Simulation summary

Crystal, Space group, System, Method, Result
LiNbO3-type MgTiO3, R3c, "H substituting for O, 1 in 24", r²SCAN, energy of substitution 5.27 eV
BiMnO4 (010), Cmmm, 13.5 Å film, GGA-PBEsol, magnetic moment per atom 0.47 μ_B/atom